r2SCAN predicts that CaC4O4 (I41/amd, #141) has a volume of 13.6 Å³ per atom.